Simulation summary

DFT-HSE06 run on Tl2MgF4 in I4/mmm, tetragonal finished: theoretical band gap = 4.7 eV
r²SCAN+rVV10 run on KHg(CN)3 in P21, monoclinic finished: theoretical band gap = 4.0 eV